* Janus SnSeS [P3m1], Al on Sn's site: r2SCAN+rVV10 with HSE06 band edges charge-state transition level (0/-) referenced to the VBM 0.68 eV, charge-state transition level (0/-) under the CBM 0.94 eV